Calculated properties

compound	space group	method	average first-shell bond length around the Ga site [Å]
Ga3Zn3Pt4	P2/m, #10	DFT-PBE	2.795
α-Ga4GeO8	-	DFT-PBE	1.958